Computed values

formula; space group; functional; bulk modulus [GPa]
Al₃₅P₃₆H₃; P3m1; DFT-r2SCAN; 85
Pd₂SbTe₆; R-3; r2SCAN+rVV10; 61
Ca4PBr5; P21/m; r2SCAN+rVV10; 25
B₂SO₆; I-42m; r2SCAN+rVV10; 51
YFe₁₁Si (yttrium iron silicide); Imm2; DFT-r2SCAN; 129
CsPtGa₄Si₂ (cesium platinum gallium silicide); P4/mmm; DFT-r2SCAN; 39
ScRhTe (scandium rhodium telluride); P6₃mc; DFT-r2SCAN; 99
CsSc3Ir11Sb2; P4/mmm; DFT-r2SCAN; 99
Mg₃Ti₂O₇ (magnesium titanium oxide); Cmc2₁; DFT-r2SCAN; 170
Sb₃O₄F₇; P2₁/m; r2SCAN+rVV10; 32
magnesium orthovanadate; Cmce; DFT-r2SCAN; 120
barium metatantalate; Pbam; DFT-r2SCAN; 137
Mg₄As₂O; I4/mmm; r2SCAN+rVV10; 85
GdSnI8O23Cl; P1; r2SCAN+rVV10; 34
LiThSnP₃ (lithium thorium tin phosphide); P-3m1; r2SCAN+rVV10; 50
LaPt₂Si₂ (lanthanum platinum silicide); P4/nmm; DFT-r2SCAN; 152
α-sodium metavanadate; -; r2SCAN+U; 37
Ta-Ru-Sn compound Ta₃Ru₈Sn₅; Cmmm; DFT-r2SCAN; 228
Sc₄Zr₅C₆N₂HF; R3m; DFT-r2SCAN; 181
CdIr₅NiMgB₂; P2/m; DFT-r2SCAN; 245
KTcO4; Pbcn; r2SCAN+rVV10; 24
CsSc3O5; Pnma; DFT-r2SCAN; 103
Zn₃Na₂O₂Se₂; C2/c; DFT-r2SCAN; 45
Pt₄Ga₃Ge₄ (platinum gallium germanide); P6₃mc; DFT (LDA); 142
Sc₂₅Te₃₆ (scandium telluride); C2/m; r2SCAN+rVV10; 39
Nb₁₈N₁₉ (niobium nitride); Pmm2; DFT-r2SCAN; 313
Sc₅Zr₂WN₈ (scandium zirconium tungsten nitride); C2/m; DFT-PBEsol; 249
LiMgAlS₃ (lithium magnesium aluminum sulfide); Cc; DFT-r2SCAN; 50
CsAcO₂ (cesium actinium oxide); R-3m; r2SCAN+rVV10; 66
Co₅MnAu₆O₁₂ (cobalt manganese gold oxide); C2/m; r2SCAN+U; 193
Sr4Bi6O19; I23; r2SCAN+rVV10; 48
Mg2SiSb2Te; I-4m2; r2SCAN+rVV10; 45